Computed values

Hg2PbSiP4 [I-4, #82] was studied in PBEsol, where its frequency of the lowest Γ-point optical mode (negative values denote imaginary frequencies) equals 35.70 cm-1.